Simulation summary

Task: estimate the DD-PBE0 on HSE06 geometries result for the complex formed by a N substitutional on O and F in an interstitial position (N_O–F_i) in α-quartz SiO2 in P3221 (charge +1, spin 1/2, about C1 symmetry, nucleus: F with 1 N at 1.33 Å, part of the defect, 1.33 Å from the atom with the most spin).
Answer: ¹⁹F isotropic hyperfine interaction A_iso 234 MHz, anisotropic ¹⁹F hyperfine constant b (A∥ = a + 2b) 319 MHz and Voronoi spin population of the atom 0.127 electrons